Computed values

CaTiSn(PO4)3 (R3c) by r²SCAN+U => distance between the nearest phosphorus and oxygen atoms 1.51 angstrom, distance between the nearest titanium and oxygen atoms 1.99 angstrom, distance between the nearest tin and oxygen atoms 2.00 angstrom, distance between the nearest calcium and oxygen atoms 2.36 angstrom
VRhGe (P4/nmm, #129) by r²SCAN => distance between the nearest rhodium and germanium atoms 2.42 angstrom, nearest-neighbour V–V distance 2.53 angstrom
CsLi4NbO5 (P-1) by r²SCAN => distance between the nearest lithium and oxygen atoms 1.83 angstrom, distance between the nearest niobium and oxygen atoms 1.85 angstrom, distance between the nearest cesium and oxygen atoms 3.04 angstrom
K2VTe3O12 (R-3m, #166) by r²SCAN => distance between the nearest tellurium and oxygen atoms 1.88 angstrom, distance between the nearest vanadium and oxygen atoms 1.91 angstrom, distance between the nearest potassium and oxygen atoms 2.99 angstrom
KAg2UCl8 (P-1, #2) by r²SCAN+U => distance between the nearest silver and chlorine atoms 2.49 angstrom, distance between the nearest uranium and chlorine atoms 2.52 angstrom, distance between the nearest potassium and chlorine atoms 3.06 angstrom
Sr3YPd8 (R3m, #160) by r²SCAN => nearest-neighbour Pd–Pd distance 2.71 angstrom, distance between the nearest yttrium and palladium atoms 3.18 angstrom, distance between the nearest strontium and palladium atoms 3.19 angstrom
Eu3ThAl8 (R3m) by r²SCAN => nearest-neighbour Al–Al distance 2.82 angstrom, distance between the nearest europium and aluminum atoms 3.31 angstrom, distance between the nearest thorium and aluminum atoms 3.31 angstrom
Rb2La2PaSe6 (C2/m, #12) by r²SCAN+rVV10 => distance between the nearest protactinium and selenium atoms 2.87 angstrom, distance between the nearest lanthanum and selenium atoms 3.01 angstrom, distance between the nearest rubidium and selenium atoms 3.46 angstrom
Sr2Pd15Au2 (R-3m) by r²SCAN => nearest-neighbour Pd–Pd distance 2.65 angstrom, nearest-neighbour Au–Au distance 2.75 angstrom, distance between the nearest strontium and gold atoms 3.24 angstrom
KCrSeS (R3m, #160) by r²SCAN => distance between the nearest chromium and sulfur atoms 2.48 angstrom, distance between the nearest chromium and selenium atoms 2.56 angstrom, distance between the nearest potassium and sulfur atoms 3.10 angstrom
CuNi(SO4)2 (P21/c, #14) by r²SCAN+U => distance between the nearest sulfur and oxygen atoms 1.46 angstrom, distance between the nearest copper and oxygen atoms 1.91 angstrom, distance between the nearest nickel and oxygen atoms 2.02 angstrom
Sc3Ag2Zn (P4/mmm, #123) by r²SCAN => distance between the nearest scandium and zinc atoms 2.89 angstrom, distance between the nearest scandium and silver atoms 2.94 angstrom
CsNa2PuF6 (R3, #146) by r²SCAN => distance between the nearest sodium and fluorine atoms 2.25 angstrom, distance between the nearest plutonium and fluorine atoms 2.29 angstrom, distance between the nearest cesium and fluorine atoms 2.91 angstrom
Na4Mn3TiSe8 (R-3m) by r²SCAN => distance between the nearest titanium and selenium atoms 2.59 angstrom, distance between the nearest manganese and selenium atoms 2.62 angstrom, distance between the nearest sodium and selenium atoms 2.95 angstrom
Y2CoRu3 (R-3m, #166) by r²SCAN => distance between the nearest cobalt and ruthenium atoms 2.62 angstrom, distance between the nearest yttrium and ruthenium atoms 3.08 angstrom
Y4AuGaO (Cmcm, #63) by r²SCAN => distance between the nearest yttrium and oxygen atoms 2.33 angstrom, distance between the nearest yttrium and gold atoms 2.75 angstrom, distance between the nearest yttrium and gallium atoms 2.88 angstrom
ScCu8Au3 (P3m1) by r²SCAN => nearest-neighbour Cu–Cu distance 2.41 angstrom, distance between the nearest copper and gold atoms 2.81 angstrom, distance between the nearest scandium and copper atoms 2.84 angstrom
Mg2Au3Zn4 (C2/m, #12) by r²SCAN => nearest-neighbour Zn–Zn distance 2.67 angstrom, distance between the nearest gold and zinc atoms 2.69 angstrom, distance between the nearest magnesium and gold atoms 2.74 angstrom
Rh3PdGe4 (Pm, #6) by r²SCAN => distance between the nearest rhodium and germanium atoms 2.43 angstrom, distance between the nearest palladium and germanium atoms 2.48 angstrom
ZrRu3B2 (P6/mmm) by r²SCAN => distance between the nearest ruthenium and boron atoms 2.16 angstrom, nearest-neighbour Zr–Zr distance 2.97 angstrom
Co3Ni2Ir3 (C2/m, #12) by r²SCAN => distance between the nearest cobalt and nickel atoms 2.51 angstrom, nearest-neighbour Ni–Ni distance 2.51 angstrom, distance between the nearest cobalt and iridium atoms 2.56 angstrom, distance between the nearest nickel and iridium atoms 2.56 angstrom
NaBa4Bi3O (I4/mcm, #140) by r²SCAN+rVV10 => distance between the nearest barium and oxygen atoms 2.54 angstrom, nearest-neighbour Bi–Bi distance 3.09 angstrom, distance between the nearest sodium and bismuth atoms 3.46 angstrom, distance between the nearest barium and bismuth atoms 3.62 angstrom
Na2MgSi (P63/mmc, #194) by r²SCAN => distance between the nearest magnesium and silicon atoms 2.74 angstrom, nearest-neighbour Na–Na distance 3.14 angstrom
Mg4NiGa (C2/c, #15) by r²SCAN => nearest-neighbour Ni–Ni distance 2.55 angstrom, distance between the nearest magnesium and nickel atoms 2.56 angstrom, distance between the nearest magnesium and gallium atoms 2.83 angstrom